When AuNiBi (F-43m) is calculated with OFR2, the DOS within ~0.4 eV of EF is 0.502 states/eV per atom.
When substitutional Bi on the Ta site in 3R-TaSe₂ (dopant: Bi, 6.25%) is calculated with DFT (LDA), the DOS within ~0.4 eV of EF is 0.570 states/eV per atom.
We ran DFT-r2SCAN on a neutral Pt-on-Cu antisite (site 5 of 5) in Cu₁₁NiPt₄ (Fmmm, no. 69) (simulation box of 32 atoms) and found that its DOS within ~0.4 eV of EF is 0.646 states/eV per atom.
When CdTi₂ (C2/m, no. 12) is calculated with optB88-vdW, the DOS within ~0.4 eV of EF is 0.790 states/eV per atom.
We ran vdW-DF3-opt1 on a neutral Ga-on-Pt antisite (next to 3 Ca, 2 Ga and 4 Sn) in Sn₃GaPt₂Ca₂ (Cm, no. 8) (simulation box of 32 atoms) and found that its DOS within ~0.4 eV of EF is 0.340 states/eV per atom.
We ran DFT-r2SCAN on Na substituting for Hg in Cu2HgSnS2Te2 (Fmm2) (1 in 4) and found that its DOS within ~0.4 eV of EF is 0.318 states/eV per atom.
We ran DFT-r2SCAN on Mo₅TiGe₂ (P-4m2, no. 115) and found that its DOS within ~0.4 eV of EF is 0.443 states/eV per atom.
When CdPdLa (P31m, no. 157) is calculated with r2SCAN+SOC, the DOS within ~0.4 eV of EF is 0.683 states/eV per atom.